- ordered RbCl$_{0.8}$I$_{0.2}$ (I4/mmm, #139): SG4 (remark: doubtful: it includes the strain energy of another functional's geometry) formation energy -1.79 eV/atom
- MgLaSn (100) surface (P4/nmm, #129), 18.4-Å-thick slab: r2SCAN density of states within about 0.2 eV of the Fermi level 0.788 states/eV per atom
- TiCu2 (P6/mmm), Zr substituting for Ti, 1 in 9: PET-OMAD-S (machine-learned potential) substitution energy 0.00 eV
- NaAgTeI$_{6}$ (R3, #146): rVV10 electron effective mass 1.06 m_e
- Zr$_{2}$AgAl (100) surface (I4/mmm, #139), 6.4-Å-thick slab: r2SCAN surface energy 1.61 J/m2
- La$_{3}$Mn$_{2}$N$_{5}$ (Immm, #71): PET-OMat-S (machine-learned potential) (remark: not the ground state) volume 14.3 Å³/atom
- TaIr$_{3}$Si$_{2}$ (P4/mmm, #123): HSE06 density of states within about 0.4 eV of the Fermi level 0.342 states/eV per atom
- Li$_{8}$O$_{2}$BrCl$_{3}$ (Amm2, #38): HSE06 volume 13.7 Å³/atom
- Sr2TaO4 (I4/mmm): N12 density of states within about 0.2 eV of the Fermi level 0.385 states/eV per atom
- 2H-niobium disulfide (P6$_{3}$/mmc, #194), Ge$_{S}$, 1-in-16 replacement: HSE06 density of states within about 0.4 eV of the Fermi level 0.406 states/eV per atom
- ordered Sr$_{2}$Al$_{1.5}$Ga$_{1.5}$ (Amm2, #38): HSE06 theoretical band gap 0.00 eV
- Ba4SrAu5 (P4/mmm), (110) surface, 5.5 Å film: HSE06 (remark: doubtful: it includes the strain energy of another functional's geometry) surface energy 0.40 J/m2
- Ti4N (Pm-3m), neutral N vacancy, 35-atom cell, N-rich: PBEsol formation energy 4.49 eV
- Au$_{7}$Al$_{3}$ (P6$_{3}$mc, #186), neutral v$_{Au}$ (7-fold site), 40-atom supercell: r2SCAN density of states within about 0.4 eV of the Fermi level 0.274 states/eV per atom
- NbWAlC (P$\bar{3}$m1, #164), Hg$_{Al}$, 1-in-8 replacement: optB86b-vdW (remark: doubtful: it includes the strain energy of another functional's geometry) substitution energy 1.14 eV
- ScCo$_{2}$In (P4/mmm, #123), neutral v$_{Co}$, 32-atom supercell, elemental reference states: r2SCAN formation energy 0.38 eV